Simulation summary

ordered LaPtSi<sub>0.5</sub>Ge<sub>0.5</sub> [Imm2, orthorhombic] (1 + 1 superlattice) was studied in DFT-r2SCAN, where its mean distance from Si to its 3 nearest neighbours equals 2.403 Å.